Compound	Space group	Case	Theory	Surface energy [J m⁻²]
HgZn3S4	Pmn21	(100) surface plane	r2SCAN	0.41